Computed values

Calculations on Ag₂CdSiSe₄ in Aem2, No. 39 with DFT-PBEsol (remark: doubtful) yield a directionally averaged hole effective mass (harmonic mean) of 0.193 m_e.
Calculations on Sr₂InVO₆ in P4/mmm, No. 123 with DFT-PBEsol yield a mean atomic volume of 13 Å³/atom.
Calculations on cadmium fluoride in P4₂/mnm, No. 136 (+2.4% biaxial strain in the (001) plane) with DFT-PBEsol yield an ε⊥ (normal to the (001) plane) of -2.277 %.
Calculations on KBiHf2O6 in Pmm2 (at 7.5 GPa) with HSE06@PBE yield a calculated E_gap of 5.1 eV.